DFT results

BEEF-vdW gives Pd_Hg in stannite-type Cu2HgSnTe4 (substituted fraction x = 1/4) (remark: doubtful: it includes the strain energy of another functional's geometry) a substitution energy of 0.01 eV.
MACE-MPA-0 (machine-learned potential) gives Pb_Ru in rhombohedral Ba2LaRuO6 (space group R-3) (substituted fraction x = 1/4) (remark: not the ground state) a substitution energy of 0.84 eV.
HSE06+D3(BJ) gives N_Se (site 2 of 4) in monoclinic BiSb3Se4Te2 (space group Cm) (substituted fraction x = 1/12) (remark: doubtful: it includes the strain energy of another functional's geometry) a substitution energy of 2.88 eV.
PBEsol gives Bi_Ge in L12 Fe3Ge (substituted fraction x = 1/8) a substitution energy of 2.80 eV.
SevenNet-l3i5 (machine-learned potential) gives Cd_Mg (site 2 of 2) in rhombohedral Mg2Zn3SSe4 (space group R3m) (substituted fraction x = 1/8) a substitution energy of 1.33 eV.
vdW-DF2 predicts that Sn_Sb in orthorhombic In3GaAs2Sb2 (space group Pmm2) (substituted fraction x = 1/8) (remark: doubtful: it includes the strain energy of another functional's geometry) has a substitution energy of 0.61 eV.
r2SCAN+D3(BJ) predicts that Mg_In in Ti2InN MAX phase (substituted fraction x = 1/8) has a substitution energy of 0.40 eV.
HSE06 gives Zn_Pd in cubic WPd12 (space group Im-3) (substituted fraction x = 1/24) a substitution energy of -1.37 eV.
MS-B86bl gives As substituting for P (3-fold site) in BaP3 (space group C2/m) (1 in 24) (remark: doubtful: it includes the strain energy of another functional's geometry) a substitution energy of 0.28 eV.
rev-vdW-DF2 gives Hf_Y in tetragonal SrY2Sn9 (space group P4/mmm) (substituted fraction x = 1/4) (remark: doubtful: it includes the strain energy of another functional's geometry) a substitution energy of 2.14 eV.
MACE-MPA-0 (machine-learned potential) gives Se_N (site 1 of 7) in monoclinic ZrTi5NbN7 (space group Cm) (substituted fraction x = 1/21) a substitution energy of 3.73 eV.
LDA gives Cd substituting for Ti in a sheet of TiZrTaSe6 (1 in 4) (remark: doubtful: it includes the strain energy of another functional's geometry) a substitution energy of 3.27 eV.
PBEsol gives Ag substituting for Pt in A15 Mo3Pt (space group Pm-3n) (1 in 8) a substitution energy of 1.88 eV.
r²SCAN predicts that Cl_Se (site 2 of 8) in triclinic V9Se8 (space group P1) (substituted fraction x = 1/16) has a substitution energy of 0.74 eV.
HSE06 predicts that Au_Mg in cubic MgLaCuZn (space group F-43m) (substituted fraction x = 1/8) has a substitution energy of -0.13 eV.
r2SCAN-L gives Pt_Au in tetragonal Nb3Au2 (space group I4/mmm) (substituted fraction x = 1/10) (remark: doubtful: it includes the strain energy of another functional's geometry) a substitution energy of -0.73 eV.